Calculated properties

Q: What does DFT-r2SCAN give for an additional N atom in a-Ta50N32O18 (in one cell, at the highest saddle of the easiest endless path, with nearby atoms Ta 1.95, Ta 1.96, Ta 2.02, Ta 2.15 Å away) (remark: a learned potential made the glass; no mode is imaginary here, as the unstable one also moves the host)?
A: The nitrogen vibrational wavenumber in the fixed host (lowest of three modes) is 411 cm-1, the second-highest of the three vibrational frequencies of N in the frozen host is 656 cm-1 and the N vibrational frequency (frozen host, highest of three modes) is 803 cm-1.

Task: estimate the ωB97M-V//ωB97X-D3(BJ) result for the gas-phase dissociation GaCl2(iPr-amd)⁻ → GaCl(iPr-amd)⁻ + Cl (iPr-amd: N,N'-diisopropylacetamidinato) (remark: not checked against measurements).
Answer: ΔE_diss(0 K) 2.97 eV

Task: estimate the PBEsol + non-self-consistent spin-orbit coupling on rescaled r²SCAN geometries result for an unsupported (0001) film with a thickness of 1.08 nm, made of Os [P63/mmc] (5-atomic-layer slab, ordered O adsorption on the top side at a coverage of 7.7 × 10¹⁴ atoms/cm², conduction along [11-20] at 300 K) (remark: not checked against measurements).
Answer: ballistic conductance per unit width at E − EF = -0.2 eV 13.1 G₀/nm, ballistic conductance per unit width at E − EF = -0.1 eV 13.8 G₀/nm, ballistic conductance per unit width at E − EF = +0.1 eV 14.7 G₀/nm and ballistic conductance per unit width at E − EF = +0.2 eV 15.4 G₀/nm

Q: What does HISS give for an O vacancy with added N near the interface of amorphous Al2O3 on monolayer MoS2 (1.5 Å into the amorphous Al2O3 from interface 1) (remark: one site in one model; includes a wider rearrangement of the stack; its depth differs with its charge; the same calculation in HSE06 missed its lab check)?
A: The +1/0 transition energy above the valence-band top of single-layer MoS2 is 1.01 eV.

Q: What does DFT-r2SCAN give for the carbon–carbon complex (C_Si–C_Si) in beta-Si3N4 [P63/m] (spin state with total moment 1 μB for defect charge -1 and 0 μB for defect charge -2, metastable form of the defect at charge -2) (remark: one charge is never the lowest (negative U); this method missed its lab check)?
A: The double acceptor level (2-/-) above Ev is 3.92 eV and the double acceptor level (2-/-) below Ec is 1.07 eV.

Q: What does TASK give for a vacancy on the C site near the interface of SiO2 on the polar faces of 4H-polytype SiC, model 3 (1.2 Å deep in 4H-SiC from interface 1, SiO2 on the (0001) Si face, 4-fold Si-coordinated site) (remark: one site in one model; the same calculation in HSE06 missed its lab check)?
A: The E(0/-1) − EV in terms of the 4H-SiC valence band edge is 2.56 eV.

Task: estimate the ωB97X-D3(BJ) result for gaseous VH(OEt)3⁻ (triplet, anion of: triethoxohydridovanadium).
Answer: Hirshfeld atomic charge of V 0.35 e, Hirshfeld partial charge on the terminal hydrogen bound to the central vanadium -0.20 e, Hirshfeld q(OEt) per ligand -0.38 e, Hirshfeld spin on V 1.86, Hirshfeld spin on the terminal H bound directly to the central V 0.01 and Hirshfeld spin population on each ethoxo ligand 0.04

Q: What does HSE06+rVV10 on r²SCAN+rVV10 geometries give for a single Ca atom on free-standing graphene with a divacancy, 4 rim atoms replaced by N and O in turn (remark: the same calculation in r2SCAN+rVV10 missed its lab check)?
A: The −ΔE_ads at the most stable site, relative to the free atom is 4.05 eV, the transition-state energy for penetration relative to the free atom is -2.41 eV, the most favourable site energy, adatom on the perfect sheet taken as zero is -3.14 eV and the transition-state energy of through-layer migration, adatom on the pristine layer as reference is -1.51 eV.